Calculations on Se substituting for Sc in wolframite-type ScTaO<sub>4</sub> (sublattice concentration 1/4) with PBEsol yield a calculated width of the largest electronic gap close to E<sub>F</sub> of 1.879 eV and a calculated highest occupied to lowest unoccupied eigenvalue gap of 0.392 eV. Calculations on a neutral N vacancy in Ti3TaN (space group Pm-3m) (40-atom cell, from the pure elements) with GAM (remark: doubtful: it includes the strain energy of another functional's geometry) yield a formation enthalpy of 2.66 eV.